Within HISS, the point defect Bi(Rh)^0 in Bi2RhTi4 in C2/c, monoclinic (28-atom cell) is found to have a density of states within about 0.4 eV of the Fermi level of 0.603 states/eV per atom.

The point defect V(Si)^0 (site 5 of 11) in Ge4Si11C in Cm, monoclinic (32-atom cell) was studied in r2SCAN meta-GGA, where its density of states within about 0.4 eV of the Fermi level equals 0.154 states/eV per atom.

Within GGA-PBEsol, the (11-20) face of FeZrSb in P6_3mc, hexagonal (10.8 Å film) (remark: doubtful) is found to have a magnetic moment of 0.30 μB per atom.

Within PET-MAD-S 1.6+D3(BJ) (machine-learned potential), Sn2HfS3Se3 in R3, rhombohedral is found to have a lowest optical phonon at the zone centre (negative if imaginary) of 58.98 cm⁻¹.

The point defect Si(C)^0 (site 1 of 2) in Si6C in R3m, rhombohedral (42-atom cell, Si-rich) was studied in HSE06 hybrid DFT (remark: doubtful: it includes the strain energy of another functional's geometry), where its formation energy equals -0.27 eV.

The point defect Cu(Cr) in CrTaB4 in P6/mmm, hexagonal (1 in 4) was studied in HSE06 hybrid DFT (remark: doubtful), where its density of states within about 0.4 eV of the Fermi level equals 0.126 states/eV per atom, its spin polarisation near the Fermi level equals 19.20 %, its net spin moment of the cell equals 7.756 μB and its largest spin moment on one atom equals 2.765 μB.

The (100) surface of LaRhGeO in P4/nmm (4.1 Å film) was studied in GAM (remark: doubtful: the k-mesh, or the interpolation on it, may be too coarse), where its density of states within about 0.2 eV of the Fermi level equals 0.113 states/eV per atom.

The point defect N(i)^0 in Al6CoRu5 in P4/mmm, tetragonal (24-atom cell) was studied in vdW-DF-cx, where its density of states within about 0.4 eV of the Fermi level equals 0.599 states/eV per atom.

The point defect Mg(Ti) in Cu2Ti in P6/mmm, hexagonal (1 in 9) was studied in GGA-PBEsol, where its substitution energy equals 1.15 eV.

A film with its surfaces parallel to the (110) planes of Zn2Ag6Au (about 11 Å thick (on the ordered crystal's own axes)) was studied in HSE06 hybrid DFT, where its work function equals 4.03 eV.

Within PBEsol+DMFT, SnCo2Sc in Fm-3m, cubic is found to have a largest lasting moment of a d shell in the paramagnet of 0.467 μB and a largest instantaneous moment of a d shell of 1.421 μB.

Within rVV10, the point defect P(Se) (site 3 of 4) in Ga8Te3Se4S in P1, triclinic (1 in 8) (remark: doubtful) is found to have a substitution energy of 1.08 eV.

Within HSE06 hybrid DFT, the (110) surface of CaScHf2N4 in Imma (9.1 Å film) is found to have a work function of 1.83 eV.

The (010) face of La2LiSbO6 in P2_1/c, monoclinic (5.7 Å film) was studied in HSEsol+SOC, where its theoretical band gap equals 3.90 eV.

The (10-11) surface of hexagonal FeGe in P6/mmm (10.6 Å film) was studied in HSE12s, where its density of states within about 0.2 eV of the Fermi level equals 0.287 states/eV per atom, its spin polarisation near the Fermi level equals 3.37 % and its largest spin moment on one atom equals 3.034 μB.

Within vdW-DF, the (110) face of IrRuMnNb in F-43m, cubic (8.7 Å film) (remark: doubtful: it includes the strain energy of another functional's geometry) is found to have a surface energy of 2.17 J/m².

Within HSE06 hybrid DFT, the (11-20) face of AcNaPo2 in R-3m, rhombohedral (7.2 Å film) is found to have an ionization energy of 4.29 eV.

SiGeS2Se2 in P2_1, monoclinic was studied in SevenNet-l3i5+D3(BJ) (machine-learned potential), where its volume equals 24.5 Å³ per atom.

Within r2SCAN+SOC, the (001) face of IrRu5Nb4 in P-1, triclinic (12.2 Å film) is found to have a surface energy of 2.81 J/m².

Sb4SeTe5 in P2/m, monoclinic was studied in MACE-MPA-0+D3(BJ) (machine-learned potential), where its shear modulus (Hill average) equals 17.60 GPa, its Young's modulus (Hill average) equals 45.32 GPa and its Poisson's ratio (Hill average) equals 0.288.

Within GGA-PBEsol, the (11-20) surface of CoNiCu2 in P-6m2 (7.4 Å film) is found to have a work function of 4.54 eV.

The point defect Pd(Sn)^0 (5-fold site) in Sn3Pd4ScBa2 in P-4m2, tetragonal (30-atom cell) was studied in HSEsol, where its density of states within about 0.4 eV of the Fermi level equals 0.510 states/eV per atom.

Within r2SCAN meta-GGA, the point defect Te(Se)^0 (site 2 of 3) in Cd6Se5Te in Pmm2, orthorhombic (24-atom cell) is found to have a mean outward shift of the defect site's first shell of neighbours of 0.129 Å and a largest shift of a host atom of 0.137 Å.

Within GGA-PBEsol, the point defect V(Pd)^0 in antiperovskite PdCo3N (40-atom cell, from the pure elements) is found to have a formation energy of 1.60 eV.

Pt2Te3 in R-3c, rhombohedral was studied in r2SCAN+D3(BJ)+SOC, where its density of states within about 0.4 eV of the Fermi level equals 0.485 states/eV per atom.

Cu4C4N4Se3S in R3m was studied in PET-OMat-S (machine-learned potential), where its bulk modulus equals 43 GPa.

Ga2PdPtLa in P4/nmm, tetragonal was studied in PET-OMat-S (machine-learned potential), where its volume equals 20.0 Å³ per atom.

Within PET-OMAD-S (machine-learned potential), Ti3Zr3Ge2P in P-62m, hexagonal is found to have an elastic constant C44 of 90.44 GPa, a Poisson's ratio (Hill average) of 0.259, a longitudinal speed of sound in a polycrystal of 5.881 km/s, a transverse speed of sound in a polycrystal of 3.353 km/s and an elastic Debye temperature of 430.5 K.

The point defect Hf(Y) in Al5NiY in P4/mmm, tetragonal (25% Hf) was studied in r2SCAN+rVV10, where its density of states within about 0.4 eV of the Fermi level equals 0.296 states/eV per atom.

Zn2HgMgS4 in Cm, monoclinic was studied in MACE-MPA-0 (machine-learned potential), where its volume equals 22.6 Å³ per atom.

Within r2SCAN meta-GGA, Cs4TeHI in I4mm, tetragonal (remark: without LO-TO splitting) is found to have a highest zone-center phonon of 613 cm⁻¹.

Within GGA-PBEsol, the point defect V(Ru)^0 in Ga4Ru4Ba3 in I-42m, tetragonal (33-atom cell, from the pure elements) is found to have a formation energy of 0.40 eV.